Computed values

Within AM05, Mg₂PbSeTe₂ (space group #8) is found to have an electron effective mass of 0.62 m_e.
BiAg₅Ba₂Se₃S₃ (space group #8) was studied in rev-vdW-DF2, where its electron effective mass equals 0.52 m_e.
LuFrO₂ (space group #194) was studied in DFT (PBEsol), where its electron effective mass equals 0.38 m_e.
Within r2SCAN meta-GGA, InBaBO₃F₂ (space group #176) is found to have an electron effective mass of 0.51 m_e.